transition-state theory on r²SCAN+rVV10 run on amorphous Si3N4, surface groups: 4.3 NH2/nm² + 4.3 NH/nm², tetraisopropoxohafnium adsorbed, surface cell area 2.33 nm², p = 10 Pa (remark: not checked against measurements; one patch of a glass that a learned potential made; the slab has a lower form) finished: log10 of the equilibrium fractional coverage of the molecular (non-dissociated) precursor state at 250 °C, ignoring its reactions = -0.5
ωB97M-V/SMD//B3LYP-D4 with no outer waters run on aqueous N2H6²⁺, singlet, protonated at amine N ×2; ligand, in any protonation state: hydrazine finished: intrinsic atomic orbital (IAO) charge of the most negative donor atom = -0.31 e, highest IAO charge on any H atom = 0.436 e
scalar-relativistic r²SCAN run on isolated neutral Hg–Pb atom pair, lowest-energy state found, classical scattering from the repulsive branch, as a function of c.m. collision energy (remark: not checked against measurements) finished: transport cross-section σ_tr at E = 100 eV = 6.31 Å², transport cross-section σ_tr at E = 300 eV = 4.22 Å², transport cross-section σ_tr at E = 1000 eV = 2.48 Å², transport cross-section σ_tr at E = 3000 eV = 1.43 Å²
r2SCAN run on amorphous In-Ga-Zn oxide (In:Ga:Zn = 1:1:2), H atom (neighbours Zn at 1.67 Å (which has 3 O), In at 1.81 Å (4 O); nearest O at 2.27 and 2.60 Å) at an O vacancy holding two H (charge +1; as two H on metals; the missing O was bonded to 1 In and 3 Zn; nearest metals Zn at 1.8 Å, Zn at 2.1 Å, In at 2.1 Å, Zn at 2.6 Å and Zn at 3.5 Å) (remark: a learned potential made the glass; this form is never the stable one in HSE06) finished: ¹H isotropic hyperfine coupling constant = 314 MHz, ¹H hyperfine coupling tensor principal component (smallest in magnitude) = 311 MHz, principal hyperfine parameter A_ii of ¹H (second largest in magnitude) = 312 MHz, largest-magnitude principal value of the ¹H hyperfine tensor = 320 MHz